Calculated properties

1. Au1 Cs1 Te3 U1(110) (Cmcm), d<sub>slab</sub> = 8.4 Å: DFT (r2SCAN) ionization energy 4.45 eV
2. Al2 Mg2 Se5 (P-3m1), two-dimensional structure, layer count 1: rVV10 ionization energy 5.00 eV
3. Ag2 Ba2 Se5 Th1(010) (C2/m), d<sub>slab</sub> = 4.3 Å: HISS ionization energy 5.65 eV
4. pseudobrookite Sc<sub>2</sub>TiO<sub>5</sub>(001), d<sub>slab</sub> = 10.0 Å: vdW-DF3-opt1 ionization energy 7.49 eV
5. Cu2 Mg1 Se2(11-20) (R-3m), d<sub>slab</sub> = 15.7 Å: mTASK ionization energy 4.70 eV
6. Hf1 S6 Zr2 (P-31m), two-dimensional structure, layer count 1: r2SCAN+D3(BJ) ionization energy 6.75 eV
7. As1 Ba1 Ca1 Cd1 P1(100) (Cmc2<sub>1</sub>), d<sub>slab</sub> = 6.5 Å: DFT (PBEsol) ionization energy 3.69 eV
8. Ba1 I1 Sb1 Sr1(11-20) (R3m), d<sub>slab</sub> = 7.3 Å: MS1 ionization energy 3.28 eV
9. Al1 F4 Na1(110) (Cmcm), d<sub>slab</sub> = 3.5 Å: DFT (PBEsol) ionization energy 8.24 eV
10. RbInP (C2/m), (010) surface, 6.2 Å film: hybrid DFT (HSE06) ionization energy 2.95 eV
11. Cr1 Fr1 Se2, (11-20) slab, thickness t ≈ 8 Å (ordered-cell indices), Na substitution at the outermost Fr sites: HISS ionization energy 4.80 eV
12. KNaTeBr6 (P312), (11-20) surface, 14.7 Å film: DFT (PBEsol) ionization energy 6.12 eV
13. KErTe2 (R-3m), (11-20) surface, 4.4 Å film: DFT (PBEsol) ionization energy 5.11 eV
14. Ba2 S3 Sr1(10-10) (P-3m1), d<sub>slab</sub> = 7.6 Å: DFT (LDA) ionization energy 5.01 eV
15. Cl6 Mn2 Pb1(10-11) (P-31m), d<sub>slab</sub> = 12.4 Å: DFT (LDA) ionization energy 6.23 eV
16. Zr2Pt2AlBi (I-42d), (110) surface, 11.2 Å film: hybrid DFT (HSE06) ionization energy 3.98 eV
17. As1 In5 Sb4(100) (I-4), d<sub>slab</sub> = 20.3 Å: hybrid DFT (HSE06) ionization energy 4.46 eV
18. Mg1 N2 Sn1, (100) slab, ~9 Å slab cut parallel to {10-10} of the hexagonal parent structure, with Ge occupying the outermost Sn sites: DFT (r2SCAN) ionization energy 5.07 eV
19. Cs4 O4 Ru1(100) (I4/m), d<sub>slab</sub> = 4.3 Å: DFT (r2SCAN) (remark: not the ground state) ionization energy 1.69 eV
20. Bi2 S3 Sb2 Te3, V<sub>S</sub><sup>×</sup> (next to 1 Bi and 2 Sb) in a sheet, supercell size: 20 atoms: hybrid DFT (HSE06) ionization energy 4.97 eV
21. Be1 S2 Zn1(010) (Pmc2<sub>1</sub>), d<sub>slab</sub> = 18.8 Å: r2SCAN+D3(BJ) ionization energy 6.23 eV
22. Al1 Ga1 In2 Se6(110) (C2/c), d<sub>slab</sub> = 8.7 Å: r2SCAN+rVV10 ionization energy 6.05 eV
23. Cl3 Co1 (C2/m), two-dimensional structure, layer count 1: r2SCAN+rVV10 ionization energy 7.19 eV
24. Al3 Ga2 N5(100) (C2/m), d<sub>slab</sub> = 9.8 Å: TASK ionization energy 4.53 eV
25. Cd3 S1 Se1 Te1(010) (Cc), d<sub>slab</sub> = 11.3 Å: EV93 ionization energy 5.23 eV
26. As1 Ga2 P1, (110) slab, approximately 10 Å thick: HISS ionization energy 5.39 eV
27. Ge1 Pd1 Se4 (P2/m), two-dimensional structure, layer count 1: MS-B86bl ionization energy 5.57 eV
28. RbScHgBr6 (P312), (11-20) surface, 14.1 Å film: r2SCAN+D3(BJ) ionization energy 7.20 eV
29. Cl3 Mn1 Tl1(001) (Pnma), d<sub>slab</sub> = 7.2 Å: DFT (PBEsol) ionization energy 5.26 eV
30. KNaGe2As2 (P3m1), (11-20) surface, 5.7 Å film: LAK ionization energy 3.48 eV
31. Cd1 S2 Te3 Zn4(11-20) (R3m), d<sub>slab</sub> = 4.2 Å: HISS+SOC ionization energy 6.42 eV
32. Ga4N3P (R3m), (11-20) surface, 6.7 Å film: BEEF-vdW ionization energy 5.45 eV